DFT results

orthorhombic Co₅NiAl₆ (Cmmm, #65) was studied in r²SCAN, where its electric field gradient V_zz at Ni equals -1.42 ×10²¹ V/m², its asymmetry parameter η of the Ni EFG tensor equals 0.03, its absolute value of the nuclear quadrupole coupling constant of nickel equals 5.54 MHz and its position of the highest-frequency peak in the nickel NQR spectrum equals 2.77 MHz.